DFT results

Ti3VC3 [Cmcm] was studied in r2SCAN meta-GGA, where its bulk modulus equals 214 GPa.

LaY$_2$Ag$_6$ [P6/mmm, #191] was studied in r2SCAN meta-GGA, where its bulk modulus equals 68 GPa.

Within r2SCAN meta-GGA, Na5NpO6 [C2/m] is found to have a bulk modulus of 60 GPa.

Within r²SCAN+U, Fe$_2$(TeO$_3$)$_3$ [Pnma, #62] is found to have a bulk modulus of 46 GPa.

BaH$_2$TeO$_2$F$_4$ [Pmn2$_1$, #31] was studied in r2SCAN meta-GGA, where its bulk modulus equals 38 GPa.

Within r²SCAN+U, ZrVO4 [P2/c] is found to have a bulk modulus of 235 GPa.

Pd6AuZn2 [P42/mnm] was studied in r2SCAN meta-GGA, where its bulk modulus equals 168 GPa.

KCu$_3$P$_3$O$_8$F$_6$ [C2/c, #15] was studied in r2SCAN meta-GGA, where its bulk modulus equals 33 GPa.

Sr$_5$Zn$_3$ [I4/mcm, #140] was studied in r2SCAN meta-GGA, where its bulk modulus equals 22 GPa.

Ba$_4$In$_2$Se$_2$S$_5$ [P4/mbm, #127] was studied in r²SCAN+rVV10, where its bulk modulus equals 39 GPa.

(N2H6)(HPO3F)2 [C2/c] was studied in r²SCAN+rVV10, where its bulk modulus equals 32 GPa.

Within r2SCAN meta-GGA, Sc$_2$Co$_2$Ge [Immm, #71] is found to have a bulk modulus of 118 GPa.

Hf$_4$TiPd [P4/mmm, #123] was studied in r2SCAN meta-GGA, where its bulk modulus equals 107 GPa.

GdH$_2$Br [R$\bar{3}$m, #166] was studied in r²SCAN+rVV10, where its bulk modulus equals 39 GPa.

Pt$_2$TiGa [Pmmn, #59] was studied in r2SCAN meta-GGA, where its bulk modulus equals 208 GPa.

Within r2SCAN meta-GGA, Au7Al2Sn2 [P-1] is found to have a bulk modulus of 90 GPa.